DFT results

Task: estimate the DFT (LDA) result for orthorhombic Au1 In2 La1 Si1 (Imm2, #44) (remark: doubtful: it includes the strain energy of another functional's geometry).
Answer: E_form -0.44 eV atom⁻¹